[PET-OMAD-S (machine-learned potential)] Ti3Mo3Al2C4 (space group P3m1): formation energy from the elements = -0.6 eV per atom
[SevenNet-l3i5 (machine-learned potential)] monoclinic InCu₃O₂ (space group P2, no. 3) (remark: doubtful: it relaxed to a cell whose proportions differ from the given one's by over 8%): formation energy from the elements = -0.5 eV per atom
[DFT (PBEsol)] tetragonal LaMn₂Si₂ (space group I4/mmm, no. 139): formation energy from the elements = -0.6 eV per atom
[SevenNet-0 (machine-learned potential)] monoclinic Zn₅S₃Te₂ (space group C2, no. 5): formation energy from the elements = -0.6 eV per atom
[DFT-LDA] monoclinic Ti₃CN₂ (space group P2₁/m, no. 11): formation energy from the elements = -1.8 eV per atom
[DFT (PBEsol)] PbSi5 (space group P3m1): formation energy from the elements = 0.2 eV per atom
[DFT (PBE)] rhombohedral Ga₂NAs (space group R3m, no. 160): formation energy from the elements = -0.1 eV per atom
[DFT-LDA] monoclinic MoReS₄ (space group Cm, no. 8), isolated sheet, 1-layer: formation energy from the elements = -0.8 eV per atom
[PBE+D3(BJ)] trigonal Sn₂Ge₂S₇Se (space group P3m1, no. 156): formation energy from the elements = -0.4 eV per atom
[DFT-LDA] monoclinic Co₂PtNiSi₄ (space group Pm, no. 6): formation energy from the elements = -0.7 eV per atom
[rVV10] orthorhombic MgSn₅O₆ (space group Pmm2, no. 25): formation energy from the elements = -1.6 eV per atom
[DFT-LDA] WSSe (space group Cm), sheet, 1 layer (remark: doubtful: it includes the strain energy of another functional's geometry): formation energy from the elements = -0.8 eV per atom
[DFT (PBE)] monoclinic HfGe₂Si₃N₈ (space group Cm, no. 8) (remark: doubtful: it includes the strain energy of another functional's geometry): formation energy from the elements = -0.5 eV per atom
[DFT (PBE)] Nb2SnPtS8, sheet: formation energy from the elements = -0.6 eV per atom
[PBEsol+D3(BJ)] CdI2-type MgBr₂, isolated sheet, 1-layer: formation energy from the elements = -1.8 eV per atom
[DFT-LDA] Mg2SnSiN4 (space group Pc) (remark: doubtful: it includes the strain energy of another functional's geometry): formation energy from the elements = -1.0 eV per atom
[DFT (PBEsol)] monoclinic TaNbAs₂ (space group Cm, no. 8): formation energy from the elements = -0.7 eV per atom
[SCAN] monoclinic Au₄N₃BrCl₂ (space group C2, no. 5) (remark: doubtful: it includes the strain energy of another functional's geometry): formation energy from the elements = 0.7 eV per atom
[DFT (PBE)] orthorhombic Sn₃Si₂CGe₄ (space group Imm2, no. 44) (remark: doubtful: it includes the strain energy of another functional's geometry): formation energy from the elements = 0.2 eV per atom
[DFT (PBEsol)] tetragonal Lu₂TaNbO₈ (space group I-4m2, no. 119): formation energy from the elements = -3.1 eV per atom
[DFT (PBE)] rhombohedral GaLuO₃ (space group R3c, no. 161) (remark: doubtful: it includes the strain energy of another functional's geometry): formation energy from the elements = -2.7 eV per atom
[PBE+D3] monoclinic BaSeS (space group Cc, no. 9) (remark: doubtful: it includes the strain energy of another functional's geometry): formation energy from the elements = -1.5 eV per atom
[r2SCAN meta-GGA] orthorhombic HfTiV₂O₈ (space group Immm, no. 71) (remark: doubtful: it includes the strain energy of another functional's geometry): formation energy from the elements = -3.1 eV per atom
[r2SCAN+D4] BiSbSeTe2 (space group C2/m) (remark: doubtful: it includes the strain energy of another functional's geometry): formation energy from the elements = -0.3 eV per atom
[PET-MAD-S 1.6 (machine-learned potential)] rhombohedral ZrTi₃N₄ (space group R-3m, no. 166): formation energy from the elements = -1.9 eV per atom
[PET-OMat-S (machine-learned potential)] triclinic YInZn₂Si₂N₆ (space group P1, no. 1): formation energy from the elements = -0.8 eV per atom
[DFT (PBEsol)] Si2As3PO14 (space group P1): formation energy from the elements = -1.8 eV per atom
[DFT (PBE)] LaOBiS₂, isolated sheet: formation energy from the elements = -1.7 eV per atom
[DFT (PBE)] tetragonal Fe₃Co₂Al (space group P4/mmm, no. 123) (remark: doubtful: it includes the strain energy of another functional's geometry): formation energy from the elements = -0.1 eV per atom
[AM05] rhombohedral Li₂BiAsO₆ (space group R3, no. 146) (remark: doubtful: it includes the strain energy of another functional's geometry): formation energy from the elements = -1.3 eV per atom
[PBEsol+D3(BJ)] Bi₃SbO₂S₄, isolated sheet (remark: doubtful: it includes the strain energy of another functional's geometry): formation energy from the elements = -0.6 eV per atom
[DFT (PBEsol)] α-quartz GeO2 (space group P3221): formation energy from the elements = -1.6 eV per atom; vs experiment: formation enthalpy = -131.7 kcal/mol (quartz type)